According to MACE-MPA-0 (machine-learned potential), monoclinic Mn5Ir intermetallic in C2/m, monoclinic (remark: not the ground state) has a compression modulus of 162 GPa.
At the GGA-PBEsol level, trigonal HfMoTiN3 (hafnium molybdenum titanium nitride) in P-3m1, trigonal shows a compression modulus of 306 GPa.
At the PET-OMAD-S (machine-learned potential) level, rhombohedral V2IrC (vanadium iridium carbide) in R3m, rhombohedral shows a compression modulus of 276 GPa.
According to rVV10, monoclinic La2YF3At6 in Cm, monoclinic has a compression modulus of 30 GPa.